Computed values

Task: estimate the r2SCAN result for Bi₄O₇ [#2].
Answer: vibrational frequency with the highest IR intensity 193 cm^-1, intensity of the strongest IR band 1121 km/mol, sum of infrared (IR) band intensities 11148 km/mol and ωLO,max 639 cm^-1

Task: estimate the r²SCAN+rVV10 and r²SCAN result for SrHI [#129].
Answer: vibrational frequency with the highest IR intensity 759 cm^-1, intensity of the strongest IR band 2205 km/mol, sum of infrared (IR) band intensities 3410 km/mol and ωLO,max 1001 cm^-1

Task: estimate the r²SCAN+rVV10 and r²SCAN result for Al₂Te₃ [#9].
Answer: vibrational frequency with the highest IR intensity 265 cm^-1, intensity of the strongest IR band 310 km/mol, sum of infrared (IR) band intensities 1513 km/mol and ωLO,max 371 cm^-1

Task: estimate the r²SCAN+U and HSE06 result for FeAl₂TeO₈ [#65].
Answer: vibrational frequency with the highest IR intensity 507 cm^-1, intensity of the strongest IR band 2987 km/mol, sum of infrared (IR) band intensities 11732 km/mol and ωLO,max 875 cm^-1